ωB97M-V//ωB97X-D3(BJ) run on gaseous MgHEt, name: ethylhydridomagnesium (remark: not checked against measurements; the ion is at best metastable) finished: adiabatic electron affinity (AEA) = 0.00 eV, VDE (anion) = 0.42 eV
RPBE//r²SCAN+rVV10 run on rearranged OH-terminated amorphous Al2O3 after adsorption of 3.6 HCl/nm², reaction HCl(g) → HCl(surface, split or whole), surface unit cell of 1.11 nm² (remark: not checked against measurements; a rebuilt layer, which a real surface needn't reach; one patch of a glass that a learned potential made) finished: avg. reaction energy, zero to current coverage = -0.62 eV, mean reaction energy between 1.8 nm⁻² and this coverage = -0.45 eV
LDA run on wurtzite-structure GaN containing 25 at.% beryllium and 25 at.% tin relative to total cations, 0 GPa, Ga24Be12Sn12N48 quasirandom supercell, single configuration (remark: not checked against measurements) finished: ε11^S (static, ⊥ c) = 12.10, ε33^S (static) = 13.09
HSE06 on r²SCAN geometries run on amorphous 3:2:1 indium-gallium-zinc oxide, O atom (neighbours Ga at 1.86 Å (which has 4 O), In at 2.13 Å (4 O), In at 2.44 Å (6 O), In at 2.44 Å (6 O); 2.93 Å from the defect) at an O vacancy (charge +1; the missing O was bonded to 3 In and 1 Ga; nearest metals In at 1.9 Å, In at 2.3 Å, In at 2.5 Å, Ga at 2.8 Å and In at 3.8 Å) (remark: a learned potential made the glass; it may ionize in a larger cell; this form is never the stable one in HSE06) finished: atomic s spin population ρs in the PAW sphere = 0.006 electrons, p-orbital spin population in the atom's PAW sphere = 0.058 electrons